Computed values

Sb2AsTe (space group #166) by r2SCAN+rVV10, with independent particles -> film's extinction coefficient k at 248 nm 1.68, film's refractive index n at 248 nm 0.44
Ag2HgSe2 (space group C2/m) by r2SCAN+rVV10 with the gap of HSE06, with independent particles -> film's extinction coefficient k at 248 nm 2.05, film's refractive index n at 248 nm 2.25
Ta2MnAl3 (space group #194) by r2SCAN, with independent particles -> film's extinction coefficient k at 248 nm 2.02, film's refractive index n at 248 nm 2.12
CuCr2O4 (space group #141) by r2SCAN+U with the gap of HSE06, with independent particles -> film's extinction coefficient k at 248 nm 0.33, film's refractive index n at 248 nm 2.42
calcium ferrite-type NaRh2O4 by r2SCAN, with independent particles -> film's extinction coefficient k at 248 nm 1.30, film's refractive index n at 248 nm 2.53
Na3Cu2FeO6 (space group #12) by r2SCAN+U with the gap of HSE06, with independent particles -> film's extinction coefficient k at 248 nm 1.21, film's refractive index n at 248 nm 1.57
MnAl12 (space group #204) by r2SCAN, with independent particles -> film's extinction coefficient k at 248 nm 3.25, film's refractive index n at 248 nm 0.67
Ti3Sn7O20 (space group #65) by r2SCAN with the gap of HSE06, with independent particles -> film's extinction coefficient k at 248 nm 0.17, film's refractive index n at 248 nm 2.84